Simulation summary

TPSS gives a sheet of WMoS4 (+2.25% biaxial strain in its plane) an ionization potential of 5.76 eV.